Simulation summary

CaMnAsBi (space group I-4m2), Fe substituting for Mn, under +3% of biaxial strain in the (001) plane (on the ordered crystal's own axes), 1 in 10; LDA (remark: doubtful: the moment doesn't fit the electron count, so bands are partly filled on this k-mesh); net spin moment of the cell: 0.539 μB; largest spin moment on one atom: 3.546 μB
monoclinic Bi<sub>2</sub>ScSbTe<sub>6</sub> (space group Cm, monoclinic), neutral antisite bismuth on the tellurium sublattice (Bi<sub>Te</sub>) (site 1 of 6), 30-atom supercell; r²SCAN0 (remark: doubtful); net spin moment of the cell: 0.004 μB; largest spin moment on one atom: 0.001 μB
FeSbO4 (space group F222), neutral Sb vacancy, 36-atom cell; GGA-PBE; net spin moment of the cell: 1 μB; largest spin moment on one atom: 3.565 μB
A-La<sub>2</sub>O<sub>3</sub>, neutral fluorine at an interstitial site (F<sub>i</sub>), 30-atom supercell; GGA-PBEsol (remark: doubtful: the moment doesn't fit the electron count, so bands are partly filled on this k-mesh); net spin moment of the cell: 0.865 μB; largest spin moment on one atom: 0.060 μB
monoclinic Al<sub>3</sub>GaB<sub>2</sub>As<sub>6</sub> (space group Cm, monoclinic), neutral arsenic vacancy (V<sub>As</sub>) (site 2 of 6), 36-atom supercell; GGA-PBE (remark: doubtful); net spin moment of the cell: 0.225 μB; largest spin moment on one atom: 0.016 μB
rhombohedral NbTaLi<sub>2</sub>O<sub>6</sub> (space group R3, rhombohedral), substitutional tungsten impurity at the niobium site (W<sub>Nb</sub>), substituted fraction x = 1/4; GGA-PBEsol (remark: doubtful); net spin moment of the cell: 0.333 μB; largest spin moment on one atom: 0.168 μB
monoclinic MnLi<sub>2</sub>O<sub>3</sub>, neutral lithium vacancy (V<sub>Li</sub>) (site 1 of 3), 36-atom supercell; WC (remark: doubtful); net spin moment of the cell: 0.001 μB; largest spin moment on one atom: 2.494 μB
CdHgZnS3 (space group P3m1), neutral Zn vacancy (site 1 of 2), 36-atom cell; r²SCAN (remark: doubtful: the moment doesn't fit the electron count, so bands are partly filled on this k-mesh); net spin moment of the cell: 1.555 μB; largest spin moment on one atom: 0.213 μB